Task: estimate the r2SCAN+rVV10 result for a TiTl₂LiCl₆(101̄0) slab (space group R3̄) (4.0 Å film).
Answer: maximum spin magnetic moment on a single atom 0.832 μB

Q: What does MACE-MPA-0 (machine-learned potential) give for ruthenium dinitride (RuN₂) (space group Pnnm)?
A: The atomic volume is 9.4 Å3/atom.

Q: What does DFT-HSE06 give for a Si substitutional on As (next to 6 Zr) in ordered Hf₀.₅Zr₀.₅Sb₀.₅As₀.₅ (space group P3̄m1) (1 in 8)?
A: The density of states within about 0.4 eV of the Fermi energy is 0.267 states/eV per atom.

Q: What does DFT-r2SCAN give for an ordered Hg₀.₂Zn₀.₈S₀.₆Te₀.₄(010) slab (space group Cm) (4.1 Å film)?
A: The surface energy γ is 0.24 J/m2.

Q: What does HISS give for BaLiP (space group P6̄m2)?
A: The calculated widest gap in the density of states around EF is 1.594 eV and the calculated energy separation between the highest filled and lowest empty states is 1.594 eV.

Task: estimate the mBJ result for Al2NP (space group Pmn21).
Answer: calculated widest gap in the density of states around EF 1.107 eV and calculated energy separation between the highest filled and lowest empty states 1.107 eV

Q: What does DFT (LDA) give for O3-lithium chromium oxide (remark: not the ground state)?
A: The calculated widest gap in the density of states around EF is 0.483 eV and the calculated energy separation between the highest filled and lowest empty states is 0.483 eV.

Task: estimate the LAK result for the (101̄1) surface plane of calcium zirconate (CaZrO₃) (space group R3̄) (9.2 Å film).
Answer: VBM depth below vacuum 5.47 eV

Q: What does r2SCAN+D3(BJ)-ATM give for a ScRbTe₂(112̄0) slab (space group R3̄m) (8.5 Å film)?
A: The electron affinity (EA) is 2.89 eV.

Q: What does DFT-r2SCAN give for strontium nickelate (SrNiO₃) (space group P6₃mc)?
A: The formation energy is -1.94 eV/atom.

Q: What does PET-OMat-S (machine-learned potential) give for a Fe substitutional on Co (next to 2 Ag, 8 Co and 2 Cu) in CuAgCo₆ (space group C2/m) (1 in 24)?
A: The energy of substitution is -0.14 eV.

Task: estimate the DFT-r2SCAN result for Nb substituting for Zr in Y3Zr2N4 (space group P-3m1) (1 in 8).
Answer: density of states within about 0.4 eV of the Fermi energy 0.366 states/eV per atom